Computed values

| Crystal | Space group | Case | Method | Remark | Result |
|---|---|---|---|---|---|
| alpha-quartz SiO2 | - | Na at an interstitial site complexed with a substitutional Ge impurity at the Si site, charge 0, spin 1/2, about C1 symmetry, nucleus: O with 1 Si at 1.59 Å and 1 Ge at 1.82 Å, 1.82 Å from the atom with the most spin | HSE | this charge is never the stable one; the sign means little, as η is near 1 | ¹⁷O quadrupole coupling constant -4.43 MHz; asymmetry parameter of the electric-field-gradient (EFG) tensor 0.90 |
| amorphous Ga-Zn mixed oxide with a molar Ga-to-Zn ratio of 5:1 | - | O atom (bonded to 2 Ga; to 3 Ga without the defect; 3.92 Å from the defect) at an O vacancy holding one H (charge -1; as H on metal; the missing O was bonded to 2 Ga and 2 Zn; nearest metals Zn at 1.6 Å, Ga at 1.8 Å, Ga at 2.1 Å, Zn at 2.2 Å and Ga at 3.2 Å) | HSE06 on r2SCAN geometries | such values missed their lab check; a learned potential made the glass; metals trap two of the electrons; the sign means little, as η is near 1 | electric quadrupole coupling constant C_Q of the O-17 nucleus -5.80 MHz |
| amorphous mixed oxide of indium, gallium and zinc in the atomic proportions 2:1:2 | - | Zn atom (bonded to 4 O; 3.82 Å from the defect) at an O vacancy holding two H (charge 0; as two H on metals; the missing O was bonded to 1 In, 1 Ga and 1 Zn; nearest metals Ga at 1.7 Å, Zn at 2.1 Å, In at 2.2 Å, Zn at 3.4 Å and Ga at 3.5 Å) | r²SCAN | not checked against measurements; a learned potential made the glass; with the core hole its sign may differ | initial-state contribution to the Zn 1s binding energy shift from the average over Zn atoms in the defect-free film -0.07 eV; initial-state chemical shift of the Zn 1s XPS binding energy from the same atom's defect-free value -0.26 eV |
| V_O–Cl complex near the a-La2O3/a-SiO2 interface | - | 0.5 Å into the amorphous La2O3 from interface 1 | HISS | one site in one model; a nearby site is lower; a lower state of another sort isn't counted; a lower structure may be missing; not checked against measurements | detachment energy of chlorine as a free atom when the Fermi level lies at the valence band edge of amorphous La2O3 2.38 eV |
| amorphous mixed oxide of indium, gallium and zinc in the atomic proportions 5:1:6 | - | O vacancy holding two H (charge +2) | r²SCAN | not checked against measurements; a learned potential made the glass; without the cell's charged background, about 0.2 eV higher per unit of positive charge; with the core hole its sign may differ; some sites include a lasting rearrangement of the glass | initial-state O 1s binding energy shift (averaged over non-hydroxyl O within 4 Å of the defect, relative to the same atoms in the defect-free structure, mean of 7 sites) 0.08 eV; lowest of 7 per-site averages of the initial-state O 1s XPS binding energy shift for non-hydroxyl oxygen within 4 Å of the defect, with respect to the same atoms in its absence -0.06 eV; ΔBE(O 1s) (initial state, with defect minus without for the same atoms, mean over non-OH O at r ≤ 4 Å from the defect, max over 7 sites) 0.21 eV |
| cubic TiC | Fm-3m | Ar at an interstitial site, another low site, Ar takes a site of C and pushes that atom out, Ar next to 6 Ti and 12 C, host C displaced off the lattice sites, 0.04 Å from the nearest ideal C site | r²SCAN | - | ħω_min of the three Ar normal modes (frozen host) 33 meV; Ar vibrational energy ħω (middle of three modes, frozen host lattice) 36 meV; highest vibrational mode energy ħω of Ar (host atoms fixed) 37 meV |
| reaction RuCp2* → Ru(cyclo[CCHCHCHCH])(Cp)* + H* on Al-terminated RuAl(100) precovered with 2.5 (Cp) per nm² | - | 1.61 nm² cell | harmonic transition-state theory on RPBE//rev-vdW-DF2 | the saddle has no imaginary mode on a rigid slab; the barrier may be too low, as DFT didn't follow the whole path; DFT didn't follow the whole path; may be too fast, as any rise to the separated fragments isn't counted | log10 of the reactive uptake coefficient at 300 °C, excluding site blocking by the layer -31.1 |
| ordered Hf0.5Zr0.5O2 | Pc | substitutional Ge impurity at the Hf site, net spin 0 μB at charge 0 and 1 μB at charge -1 | HSE | one charge is never the lowest (negative U); the host also self-traps holes; such energies were too low in their lab check | vertical emission energy for radiative capture of a hole by the defect in charge state -1 2.34 eV |